Relaxed structures from a DFT study of gaseous AsH(NEt2)2; name: bis(diethylamino)arsine

They can include metastable forms and fragments. An ion may have rearranged or come apart. Learned potentials proposed many of the starting structures.

The neutral form of AsH(NEt2)2 (1 As, 8 C, 21 H and 2 N atoms, singlet), relaxed in ωB97X-D3(BJ):
32
pbc="F F F"
As -0.481 0.288 -1.845
H 0.895 0.297 -2.5
C -1.551 -1.667 0.974
C -1.424 -1.976 -0.52
N -0.249 -1.408 -1.172
C 1.049 -1.869 -0.697
C 1.222 -3.384 -0.791
H -2.472 -2.111 1.386
H -1.586 -0.58 1.148
H -0.702 -2.073 1.547
H -1.436 -3.069 -0.673
H -2.311 -1.589 -1.048
H 1.253 -1.547 0.344
H 1.816 -1.384 -1.321
H 0.996 -3.737 -1.809
H 0.567 -3.921 -0.088
H 2.26 -3.661 -0.549
C 1.299 1.165 1.527
C 1.27 1.607 0.063
N -0.036 1.532 -0.574
C -1.129 2.243 0.073
C -0.9 3.75 0.171
H 0.725 1.851 2.171
H 0.872 0.157 1.646
H 2.334 1.15 1.903
H 1.964 0.986 -0.522
H 1.662 2.641 -0.004
H -1.335 1.841 1.086
H -2.041 2.054 -0.517
H -0.705 4.177 -0.825
H -1.786 4.247 0.598
H -0.043 3.993 0.819

The cation of AsH(NEt2)2 (1 As, 8 C, 21 H and 2 N atoms, charge +1, doublet), relaxed in ωB97X-D3(BJ):
32
pbc="F F F"
As -1.265 0.021 -1.09
H -0.487 0.523 -2.299
C -0.572 -2.625 1.485
C -0.99 -2.524 0.023
N -0.332 -1.422 -0.699
C 1.029 -1.659 -1.205
C 1.046 -2.34 -2.568
H -1.031 -3.51 1.953
H -0.897 -1.74 2.054
H 0.52 -2.725 1.589
H -0.764 -3.462 -0.51
H -2.081 -2.389 -0.049
H 1.563 -2.27 -0.46
H 1.562 -0.695 -1.249
H 0.558 -1.713 -3.331
H 0.522 -3.307 -2.536
H 2.081 -2.526 -2.893
C -0.344 1.46 2.449
C 0.392 1.06 1.165
N -0.356 1.385 -0.029
C -0.707 2.764 -0.321
C 0.488 3.716 -0.293
H -0.464 2.549 2.534
H -1.336 0.987 2.497
H 0.243 1.115 3.312
H 0.584 -0.021 1.143
H 1.362 1.583 1.098
H -1.466 3.075 0.421
H -1.2 2.78 -1.306
H 1.282 3.375 -0.974
H 0.154 4.708 -0.628
H 0.904 3.828 0.718

The anion of AsH(NEt2)2 (1 As, 8 C, 21 H and 2 N atoms, charge -1, doublet), relaxed in ωB97X-D3(BJ):
32
pbc="F F F"
As -1.186 -0.152 -0.069
H -0.936 -0.045 -1.575
C 0.785 -3.723 -1.712
C 0.639 -2.267 -1.248
N -0.425 -2.056 -0.301
C -0.258 -2.721 0.97
C 1.058 -2.445 1.716
H 1.549 -3.814 -2.506
H -0.176 -4.094 -2.106
H 1.086 -4.387 -0.884
H 1.636 -1.919 -0.882
H 0.422 -1.639 -2.13
H -0.381 -3.824 0.872
H -1.093 -2.388 1.615
H 1.209 -1.358 1.816
H 1.931 -2.861 1.185
H 1.04 -2.892 2.727
C 1.333 2.337 -0.707
C -0.157 2.52 -1.047
N -1.089 1.905 -0.134
C -1.153 2.513 1.171
C -1.966 3.815 1.203
H 1.589 2.788 0.266
H 1.571 1.263 -0.652
H 1.979 2.805 -1.473
H -0.333 2.084 -2.047
H -0.362 3.609 -1.158
H -0.152 2.714 1.618
H -1.633 1.784 1.852
H -2.99 3.629 0.839
H -2.024 4.231 2.226
H -1.516 4.587 0.555

The neutral form of As(NEt2)2 (1 As, 8 C, 20 H and 2 N atoms, doublet), relaxed in ωB97X-D3(BJ):
31
pbc="F F F"
As -0.934 1.364 -0.187
C -2.43 -1.9 0.272
C -1.038 -1.51 -0.227
N -1.02 -0.272 -0.992
C -1.436 -0.344 -2.384
C -0.295 -0.746 -3.318
H -3.138 -2.025 -0.563
H -2.398 -2.848 0.833
H -2.827 -1.117 0.937
H -0.362 -1.392 0.634
H -0.614 -2.321 -0.847
H -1.823 0.644 -2.689
H -2.281 -1.048 -2.493
H 0.52 -0.007 -3.262
H 0.119 -1.728 -3.038
H -0.638 -0.809 -4.364
C 0.387 0.669 3.348
C 0.553 1.662 2.198
N 0.499 1.022 0.894
C 1.736 0.454 0.379
C 2.675 1.492 -0.237
H 0.448 1.174 4.325
H 1.169 -0.107 3.318
H -0.591 0.166 3.276
H -0.248 2.419 2.255
H 1.503 2.217 2.311
H 1.479 -0.3 -0.38
H 2.248 -0.087 1.195
H 3.603 1.019 -0.599
H 2.954 2.268 0.493
H 2.184 1.989 -1.088

The cation of As(NEt2)2 (1 As, 8 C, 20 H and 2 N atoms, charge +1, singlet), relaxed in ωB97X-D3(BJ):
31
pbc="F F F"
As -1.377 0.053 0.711
C -2.825 -0.904 -2.683
C -2.209 -1.425 -1.392
N -1.086 -0.597 -0.887
C 0.035 -0.37 -1.812
C 0.827 -1.634 -2.126
H -2.145 -1 -3.542
H -3.724 -1.494 -2.914
H -3.124 0.151 -2.584
H -2.975 -1.463 -0.599
H -1.849 -2.459 -1.513
H 0.675 0.412 -1.391
H -0.389 0.052 -2.735
H 1.226 -2.103 -1.213
H 0.212 -2.38 -2.65
H 1.673 -1.384 -2.783
C 0.605 0.996 3.827
C -0.055 1.515 2.557
N 0.132 0.633 1.38
C 1.519 0.307 1.012
C 2.311 1.507 0.509
H 0.31 1.635 4.672
H 1.703 1.02 3.77
H 0.285 -0.034 4.05
H -1.141 1.627 2.717
H 0.317 2.519 2.299
H 1.497 -0.501 0.272
H 1.998 -0.118 1.907
H 3.319 1.184 0.21
H 2.429 2.273 1.29
H 1.827 1.98 -0.36

The anion of As(NEt2)2 (1 As, 8 C, 20 H and 2 N atoms, charge -1, singlet), relaxed in ωB97X-D3(BJ):
31
pbc="F F F"
As -0.7 1.18 -0.25
C -3.112 -0.934 0.788
C -1.877 -1.423 0.039
N -1.396 -0.467 -0.95
C -0.54 -1.132 -1.924
C -0.364 -0.341 -3.216
H -3.95 -0.781 0.086
H -3.422 -1.665 1.557
H -2.898 0.032 1.27
H -1.082 -1.699 0.765
H -2.142 -2.365 -0.486
H -0.997 -2.111 -2.179
H 0.459 -1.373 -1.493
H -1.34 -0.181 -3.703
H 0.064 0.649 -2.997
H 0.298 -0.881 -3.918
C 0.169 -0.162 2.799
C 1.118 0.682 1.956
N 0.93 0.489 0.526
C 2.139 0.775 -0.229
C 2.608 2.237 -0.205
H 0.31 0.04 3.876
H 0.336 -1.236 2.615
H -0.871 0.076 2.527
H 1.007 1.746 2.267
H 2.162 0.403 2.215
H 1.96 0.485 -1.276
H 2.966 0.129 0.145
H 3.505 2.381 -0.835
H 2.859 2.566 0.818
H 1.801 2.882 -0.589
